## tetragonal ordered Zn₇Ga₀.₅Al₀.₅ (space group No. 123)
r2SCAN results
mean atomic volume: 14.7 Å³ per atom

## tetragonal TaPt (space group No. 123)
r2SCAN results
mean atomic volume: 16.1 Å³ per atom